Simulation summary

1. K2MnCr2Se6 in C2/m, No. 12, (001) slab: r²SCAN (remark: may be polar) surface energy 0.76 J/m2
2. Tl2Cu2ZrTe4 in C222, No. 21: r2SCAN's bands fitted to HSE06's (with spin-orbit coupling) band gap of the bands used, in HSE06 with spin-orbit coupling 0.82 eV
3. Mg4Pt2GaGe in P4/mmm: r²SCAN magnetic moment 0.00 μB/atom
4. CuV2O6 in P-1, No. 2: HSE06 (remark: without scattering by spins) lattice thermal conductivity along a at 300 K by the Boltzmann equation in HSE06 5.55 W/(m K), lattice thermal conductivity along b at 300 K by the Boltzmann equation in HSE06 4.05 W/(m K), lattice thermal conductivity along c at 300 K by the Boltzmann equation in HSE06 3.51 W/(m K), mean lattice thermal conductivity with one isotope of each element at 300 K by the Boltzmann equation in HSE06 4.17 W/(m K), lattice thermal conductivity in its best direction at 300 K by the Boltzmann equation in HSE06 5.83 W/(m K)
5. NaBO2 in R-3c, No. 167: a photodiode's simulation (drift-diffusion, with HSE06's gap and AMSET on r2SCAN's bands) (remark: for evenly absorbed light, since the calculation absorbs none) photodiode bandwidth 0.30 GHz, saturation current density 56.4 A/cm²
6. KNO3 phase II: strained cells' stresses (r2SCAN+rVV10) longitudinal modulus, as AMSET was given it 36 GPa
7. TaWMo in Fmm2, No. 42: r²SCAN magnetic moment 0.00 μB/atom
8. CuBCl4 in P-42c: HSE06 calculated least direct gap 5.49 eV
9. Li2SnS3 in Cc, No. 9: r²SCAN lattice thermal conductivity in its best direction at 300 K by the Boltzmann equation in r2SCAN 8.08 W/(m K)
10. Na2MgTl in F-43m, No. 216: r²SCAN magnetic moment 0.00 μB/atom
11. Cd2OTe in I-42d, No. 122: HSE06 highest vibration at Γ, without the longitudinal shift, in HSE06 406 cm⁻¹, strength of the strongest infrared line in HSE06 1156 km/mol per formula unit, strength per volume of all the infrared lines in HSE06 22.80 km/mol per Å³, share of the strongest infrared line in the strength of all, in HSE06 53 %, frequency of the strongest infrared line in HSE06 351 cm⁻¹
12. Sc2Ni4Ga3 in R-3m, No. 166, (11-20) slab: r²SCAN surface energy 1.43 J/m2